formula; space group; system; theory; hole mass (harmonic mean over directions) [m_e]
forsterite (Mg2SiO4); Pnma; at 2.5 GPa; DFT (PBE); 2.167